{"formula": "Pca2₁ HfO2:N (3.12% anion-site substitution, 1.56% of O sites vacant for charge compensation)", "case": "in-plane lattice fixed to that of the (111)-oriented polar phase under 0% biaxial strain, own lowest-energy orientation, Hf32O61N2 supercell", "xc": "r2SCAN+rVV10", "average Bader charge of Hf [e]": 2.71, "average Bader charge of O [e]": -1.37, "average Bader charge of N [e]": -1.74}
{"formula": "polar orthorhombic (Pca21) Hf0.5Zr0.5O2", "case": "film constrained in plane to the (101) net of the polar phase, biaxially strained by +1%, own lowest-energy orientation, alloy modeled by one Hf16Zr16O64 SQS", "xc": "r2SCAN+rVV10", "average Bader charge of Hf [e]": 2.73, "average Bader charge of Zr [e]": 2.69, "average Bader charge of O [e]": -1.36}
{"formula": "non-polar orthorhombic (Pbcn) Hf0.5Zr0.5O2 with Se on 3.12% of the anion sites", "case": "stress-free, one quasi-random Hf16Zr16O62Se2 cell", "xc": "r2SCAN+rVV10", "average Bader charge of Hf [e]": 2.72, "average Bader charge of Zr [e]": 2.67, "average Bader charge of O [e]": -1.36, "average Bader charge of Se [e]": -1.06}